DFT results

[r²SCAN] Mn substituting for Cu at the coincidence interface of Al-terminated θ-CuAl2(001) with TiN(001), preferred site, area per solute 0.72 nm², surface cell ratio 1:4, relative rotation 0°, residual TiN strain 0.3% / 0.3% (remark: an idealized interface, with no sites tried inside the TiN): nearest Al neighbour distance from the Mn solute = 2.44 Å, nearest Cu neighbour distance from the Mn solute = 2.51 Å, nearest Ti neighbour distance from the Mn solute = 3.33 Å, QTAIM charge of the Mn solute = -2.83 e, μ_Hirshfeld(Mn solute) = 2.19 μB, manganese solute atomic volume from Voronoi analysis = 12.7 Å3
[r²SCAN] Σ5 (210)[001] symmetric tilt coincidence-site-lattice boundary in CsCl-type RuAl with Mn occupying the Ru site, most stable site, solute coverage of 1 atom per 1.19 nm²: nearest Al neighbour distance from the Mn solute = 2.48 Å, nearest Ru neighbour distance from the Mn solute = 2.53 Å, QTAIM charge of the Mn solute = 0.55 e, μ_Hirshfeld(Mn solute) = 3.51 μB, manganese solute atomic volume from Voronoi analysis = 15.0 Å3